Calculated properties

Q: What does HSE06 on r2SCAN geometries give for a Ga atom (bonded to 5 O; to 4 O without the defect; 2.65 Å from the defect) at interstitial H (charge -1; as a hydroxyl; nearest metals Ga at 2.6 Å, Zn at 2.6 Å, Ga at 2.7 Å, Zn at 2.7 Å and In at 3.0 Å) in amorphous InGaZnO4 quenched at 270 K/ps (remark: such values missed their lab check; a learned potential made the glass; it may ionize in a larger cell; metals trap two of the electrons, and in HSE06 such forms are almost never as stable as charge +1; includes a lasting rearrangement of the glass; the sign means little, as η is near 1)?
A: The quadrupole interaction constant C_Q of the ⁷¹Ga nucleus is 9.9 MHz.